Computed values

compound, space group, system, method, formation energy [eV per atom]
Ti5Mn7N2, I-4m2, -, r²SCAN, -0.57
Mn3Zn2Ge5, Amm2, -, r²SCAN, -0.05
FeInWO6, P312, -, r2SCAN+U, -1.96
olivine-type LiMgPO4, -, -, r²SCAN, -2.77
HfSnWSe6, P3m1, -, r2SCAN+rVV10, -0.75
NaSc3Ti5V6N15, C2, -, r²SCAN, -1.61
KTcO(AsO4), C2/c, -, r²SCAN, -1.65
CaNb2S6, P1, -, r²SCAN, -1.31
CoTeO3, R-3, -, r2SCAN+U+rVV10, -1.20
TlCd5O(OH)6F5, Pm, -, r2SCAN+rVV10, -1.57
BaMnTaO5, C2/m, -, r2SCAN+U, -2.87
BaSnRuO5, R3m, -, HSE06, -1.75
CaMn3Ge, I4/mmm, -, r²SCAN, -0.31
PdAu2, Immm, -, r²SCAN, -0.10
LaBiZnO4, Pnma, no spin, r2SCAN+rVV10, -2.23
YCu3Ge2, P4/nmm, -, r²SCAN, -0.45